HoOCl (holmium oxychloride) (P4/nmm, No. 129)
functional: DFT (r2SCAN)
mean atoms-in-molecules (AIM) charge on Ho: 2.18 e
mean atoms-in-molecules (AIM) charge on O: -1.38 e
mean atoms-in-molecules (AIM) charge on Cl: -0.79 e